Task: estimate the PBEsol result for monoclinic InAsP₂Se₆ (P2₁).
Answer: mean atomic volume 25.0 Å³ per atom

Q: What does r2SCAN give for Au substituting for Rh (site 2 of 3) in La2Rh4NiAs3 (C222) (1 in 12)?
A: The N(E) within ~0.4 eV of E_F is 0.667 states/eV per atom, the spin polarisation near the Fermi level is -15.07 %, the net spin magnetisation per cell is 3.109 μ_B and the maximum local spin moment is 0.739 μ_B.